DFT results

* the gas-phase reaction IrCp(CO)2 → Ir(CO)2 + Cp: rev-vdW-DF2//PBE0-D3(BJ) (remark: not checked against measurements; spin-orbit coupling is treated only roughly) enthalpy of reaction at 298 K 388.9 kJ/mol
* CCHCHC(C)CCHO* → CCHCHC(C)C* + HCO* on Ru(0001): optB88-vdW//rev-vdW-DF2 (remark: not checked against measurements) reaction energy with each species adsorbed separately 0.23 eV
* AlN(10-10) surface terminated by one NH₂ per top-layer Al and one H per top-layer N, reaction N-AlEt2* + N2H4 → N-AlEt(NHNH2)* + C2H6 (co-reactant's ligand exchange; following N-H* + AlEt3 → N-AlEt2* + C2H6; the grafted Al is bonded to one N and one NH2 of the surface), lateral cell area of 0.93 nm²: r2SCAN+rVV10 product-state bond length of the newly formed Al–N bond 1.83 angstrom
* clean TiN(100) surface, full inhibitor layer of diethyl disulfide (bound by Et2S2 → 2 C2H5S*), 1.78 nm² surface unit cell, packing density 2.8 molecules/nm²: r2SCAN+rVV10 (remark: its electronic state is in doubt) largest pinhole diameter after desorption of the least strongly bound molecule 2.7 angstrom, covered area fraction (van der Waals spheres) 0.97, largest opening diameter 0.9 angstrom, mean height of the topmost atoms of the molecules above the surface 5.3 angstrom
* SiOC(CF₃)(CHC(CF₃)(O))/Cu(111): optB88-vdW//rev-vdW-DF2 (remark: the same calculation in rev-vdW-DF2 missed its lab check; some starts fell apart, so it may be short-lived) formation energy relative to H₂O(g), CH₄(g), SiH₄(g), HF(g) and H₂(g) 9.00 eV
* monoclinic hafnium dioxide (No. 14), oxygen monovacancy, charge -1, spin 1/2, on the O site with 4 Hf at a mean 2.20 Å, about C1 symmetry, nucleus: O with 3 Hf at 2.04 to 2.12 Å, 5.14 Å from the atom with the most spin: DD-PBE0 on HSE06 geometries ¹⁷O isotropic hyperfine coupling constant -7.09 MHz, A_dip(¹⁷O) (A∥ = A_iso + 2A_dip) -0.64 MHz, ¹⁷O quadrupolar coupling constant C_Q -0.88 MHz, net unpaired spin inside the atomic Voronoi polyhedron 0.005 electrons
* clean RuAl(110) surface, O atom (in C3H9OSi; bonded to Si, and to 2 Al and Ru of the surface) of reacted SiMe3(OMe) (split into C3H9OSi (on Al and Ru) and CH3 (on Al and Ru)), surface coverage 1.00 nm⁻²: r2SCAN ΔSCF on r2SCAN+rVV10 geometries (remark: its lab check passed, but had no case like this; other products may be lower) BE(O 1s) relative to the Fermi edge with single-line experimental calibration 531.33 eV
* O vacancy defect near the interface of an amorphous Al₂O₃ film with a β-Ga₂O₃(-201) substrate, 6.0 Å into the β-Ga2O3 from interface 1, total charge +1, reaction: H in the O vacancy → the vacancy + H on a nearby anion: HSE (remark: one path at one site in one model; not checked against measurements) E_TS − E_IS 1.83 eV, reverse barrier 0.75 eV, energy of the final state relative to the initial state 1.09 eV
* the gas-phase dissociative electron attachment e⁻ + SiCl2(NH3) → SiCl2⁻ + NH3: r2SCAN-D4//ωB97X-D3(BJ) (remark: not checked against measurements) minimum energy thermochemically required for the reaction at 0 K -0.43 eV
* tetragonal lead titanium oxide, sulfur replacing oxygen, Wyckoff 1b, 1 × Ti at ⟨d⟩ = 1.76 Å, all Δμ = 0 relative to the elements: HSE (remark: not checked against measurements) midgap formation energy 3.06 eV, most stable charge state with the Fermi level at midgap 0.00 e, formation energy (charge 0, Fermi level at VBM) 3.06 eV
* amorphous SiBCN with 8% H (modelled as Si28B24N54C8H10), reaction Si-C + HBr → Si-Br + H-C of one molecule with one Si-C bond, lowest found in a search over such bonds: rev-vdW-DF2 on r2SCAN+rVV10 geometries (remark: barely checked against measurements; the glass is a bond-switching model; this glass's gap and easiest reactions may be those of defects; probably about 0.2 eV too low, to judge by coupled cluster on molecules; the molecule may have easier ways to react) barrier height ΔE‡ relative to the infinitely separated molecule and glass 1.13 eV
* low-density a-InGaZnO₄ model with ρ = 5.24 g·cm⁻³, O vacancy (charge +1; the missing O was bonded to 1 In, 1 Ga and 1 Zn; nearest metals In at 2.3 Å, Zn at 2.6 Å, Zn at 2.8 Å, Ga at 2.9 Å and In at 3.1 Å): HSE (remark: not checked against measurements; a learned potential made the glass; it may ionize in a larger cell) energy relative to the average of the two neighboring charge states (positive if this form is never stable) 0.26 eV
* In-Ga-O in the amorphous phase (In:Ga at. ratio 1:2), Ga atom (bonded to 5 O; 3.47 Å from the defect) at an O vacancy holding two H (charge 0; as two H on metals; the missing O was bonded to 1 In and 2 Ga; nearest metals Ga at 1.9 Å, In at 2.4 Å, In at 3.1 Å, Ga at 3.3 Å and Ga at 3.4 Å): HSE06 on r2SCAN geometries (remark: such values missed their lab check; a learned potential made the glass; includes a lasting rearrangement of the glass; the sign means little, as η is near 1) quadrupole interaction constant C_Q of the ⁷¹Ga nucleus 11.1 MHz
* bond-breaking step that turns adsorbed CH₂CCHCCH₂ into adsorbed CH₂CCHCCH plus hydrogen adatom on Ni/Si-terminated NiSi(111): RPBE//rev-vdW-DF2 (remark: not checked against measurements) reaction energy with each species adsorbed separately -0.19 eV
* gaseous IrCp(CO)(NH3), name: ammine(carbonyl)(cyclopentadienyl)iridium: ωB97M-V//ωB97X-D3(BJ) C 2p AO contribution to the ionized MO (vertical ionization) 46 %, Ir 5d AO contribution to the ionized MO (vertical ionization) 44 %, O 2p AO contribution to the ionized MO (vertical ionization) 6 %, r_rms of the orbital vacated on vertical ionisation 2.0 angstrom
* Pd adatom on a free-standing 1T-HfSe₂ monolayer with a nearest-neighbour Se divacancy across the layer, one vacancy in the top and one in the bottom face: r2SCAN+rVV10 (remark: this method missed its lab check; the empty opening is metastable) E_sheet + E_free atom − E_sheet+atom at the most stable site 5.53 eV, relative energy of the permeation transition state (reference: isolated atom) -4.57 eV, adsorption energy at the most stable site relative to bulk Pd, negative if more stable than the bulk -1.09 eV, energy relative to bulk Pd at the transition state for passing through -0.13 eV, most favorable site energy, adatom on the perfect sheet as reference -1.92 eV, transition-state energy for passing through the sheet, relative to an adatom on the pristine sheet -0.96 eV